Calculations on Zn(C2H5)2 on Mo(110) with detailed balance with unit sticking on rev-vdW-DF2 (remark: this method missed its lab check on binding energies; some starts fell apart, so it may be short-lived) yield a log10 of the desorption rate constant in s⁻¹ (200 °C) of -1.0, a log10 of the desorption rate constant in s⁻¹ (300 °C) of 2.0 and a log10 of the desorption rate constant in s⁻¹ (400 °C) of 4.2. Calculations on Hdmpd adsorbed on Ru(10-11) (Hdmpd: 2,4-dimethyl-1,3-pentadiene) with detailed balance with unit sticking on rev-vdW-DF2 (remark: this method missed its lab check on binding energies) yield a log10 of the desorption rate constant in s⁻¹ (200 °C) of -10.3, a log10 of the desorption rate constant in s⁻¹ (300 °C) of -5.1 and a log10 of the desorption rate constant in s⁻¹ (400 °C) of -1.5. With detailed balance with unit sticking on optB88-vdW//rev-vdW-DF2, we obtain for HN(CH3)2 adsorbed on Si-terminated MnP-type RhSi(011) (axes b < a < c) (remark: the same calculation in rev-vdW-DF2 missed its lab check on binding energies) a log10 of the desorption rate constant in s⁻¹ (200 °C) of 0.8, a log10 of the desorption rate constant in s⁻¹ (300 °C) of 3.5 and a log10 of the desorption rate constant in s⁻¹ (400 °C) of 5.4. With detailed balance with unit sticking on rev-vdW-DF2, we obtain for SiBr3N(CH3)2 on Si-terminated tetragonal WSi2(112) (remark: this method missed its lab check on binding energies) a log10 of the desorption rate constant in s⁻¹ (200 °C) of 8.6, a log10 of the desorption rate constant in s⁻¹ (300 °C) of 10.4 and a log10 of the desorption rate constant in s⁻¹ (400 °C) of 11.6. With detailed balance with unit sticking on r2SCAN+rVV10//rev-vdW-DF2, we obtain for adsorbed H2O on Co/Si-terminated CoSi2(110) (remark: the same calculation in rev-vdW-DF2 missed its lab check on binding energies) a log10 of the desorption rate constant in s⁻¹ (200 °C) of 8.8, a log10 of the desorption rate constant in s⁻¹ (300 °C) of 9.7 and a log10 of the desorption rate constant in s⁻¹ (400 °C) of 10.4. Calculations on HMe-amd adsorbed on Al/Ni-terminated NiAl(110) (HMe-amd: N,N'-dimethylacetamidine) with detailed balance with unit sticking on rev-vdW-DF2 (remark: this method missed its lab check on binding energies) yield a log10 of the desorption rate constant in s⁻¹ (200 °C) of 6.4, a log10 of the desorption rate constant in s⁻¹ (300 °C) of 8.8 and a log10 of the desorption rate constant in s⁻¹ (400 °C) of 10.4. With detailed balance with unit sticking on optB88-vdW//rev-vdW-DF2, we obtain for Al(CH3CH(CH2)CH3)2Cl adsorbed on Al-terminated θ-CuAl2(001) (remark: the same calculation in rev-vdW-DF2 missed its lab check on binding energies) a log10 of the desorption rate constant in s⁻¹ (200 °C) of 0.2, a log10 of the desorption rate constant in s⁻¹ (300 °C) of 3.4 and a log10 of the desorption rate constant in s⁻¹ (400 °C) of 5.5. Calculations on cyclo[CH(SiH3)CHCHCHCH] adsorbed on Si-terminated TaSi2(10-12) with detailed balance with unit sticking on rev-vdW-DF2 (remark: this method missed its lab check on binding energies; an adsorbed state has a lower form, perhaps behind a barrier; some starts fell apart, so it may be short-lived) yield a log10 of the desorption rate constant in s⁻¹ (200 °C) of 6.9, a log10 of the desorption rate constant in s⁻¹ (300 °C) of 8.9 and a log10 of the desorption rate constant in s⁻¹ (400 °C) of 10.3. Calculations on MoF6 on Si-terminated h-MoSi2(10-11) with detailed balance with unit sticking on rev-vdW-DF2 (remark: this method missed its lab check on binding energies; the surface itself rearranges) yield a log10 of the desorption rate constant in s⁻¹ (200 °C) of -3.7, a log10 of the desorption rate constant in s⁻¹ (300 °C) of -0.5 and a log10 of the desorption rate constant in s⁻¹ (400 °C) of 1.8. Calculations on CH2CCH2 adsorbed on Ni-terminated δ-Ni2Si(100) (axes b < a < c) with detailed balance with unit sticking on optB88-vdW//rev-vdW-DF2 (remark: the same calculation in rev-vdW-DF2 missed its lab check on binding energies) yield a log10 of the desorption rate constant in s⁻¹ (200 °C) of 0.6, a log10 of the desorption rate constant in s⁻¹ (300 °C) of 3.5 and a log10 of the desorption rate constant in s⁻¹ (400 °C) of 5.5. With detailed balance with unit sticking on r2SCAN+rVV10//rev-vdW-DF2, we obtain for SiH3F on Ir(211) (remark: the same calculation in rev-vdW-DF2 missed its lab check on binding energies; some starts fell apart, so it may be short-lived) a log10 of the desorption rate constant in s⁻¹ (200 °C) of 10.3, a log10 of the desorption rate constant in s⁻¹ (300 °C) of 10.9 and a log10 of the desorption rate constant in s⁻¹ (400 °C) of 11.4. Calculations on BH3 adsorbed on Co(0001) with detailed balance with unit sticking on rev-vdW-DF2 (remark: this method missed its lab check on binding energies) yield a log10 of the desorption rate constant in s⁻¹ (200 °C) of -8.0, a log10 of the desorption rate constant in s⁻¹ (300 °C) of -3.7 and a log10 of the desorption rate constant in s⁻¹ (400 °C) of -0.7. Calculations on Si-terminated TiSi(210) (lattice constants b < c < a) with adsorbed SiHCl3 with detailed balance with unit sticking on r2SCAN+rVV10//rev-vdW-DF2 (remark: the same calculation in rev-vdW-DF2 missed its lab check on binding energies; some starts fell apart, so it may be short-lived) yield a log10 of the desorption rate constant in s⁻¹ (200 °C) of 2.4, a log10 of the desorption rate constant in s⁻¹ (300 °C) of 4.8 and a log10 of the desorption rate constant in s⁻¹ (400 °C) of 6.5. Calculations on Al(CH3CH(CH2)CH3)Br2/Al3Sc(111) (Al/Sc-terminated) with detailed balance with unit sticking on optB88-vdW//rev-vdW-DF2 (remark: the same calculation in rev-vdW-DF2 missed its lab check on binding energies) yield a log10 of the desorption rate constant in s⁻¹ (200 °C) of -5.0, a log10 of the desorption rate constant in s⁻¹ (300 °C) of -1.1 and a log10 of the desorption rate constant in s⁻¹ (400 °C) of 1.7. With detailed balance with unit sticking on r2SCAN+rVV10//rev-vdW-DF2, we obtain for NO on Pt(111) (remark: the same calculation in rev-vdW-DF2 missed its lab check on binding energies) a log10 of the desorption rate constant in s⁻¹ (200 °C) of -5.7, a log10 of the desorption rate constant in s⁻¹ (300 °C) of -1.8 and a log10 of the desorption rate constant in s⁻¹ (400 °C) of 0.9. With detailed balance with unit sticking on rev-vdW-DF2, we obtain for CH2NH adsorbed on Al/Ir-terminated IrAl(110) (remark: this method missed its lab check on binding energies) a log10 of the desorption rate constant in s⁻¹ (200 °C) of 1.2, a log10 of the desorption rate constant in s⁻¹ (300 °C) of 4.1 and a log10 of the desorption rate constant in s⁻¹ (400 °C) of 6.1.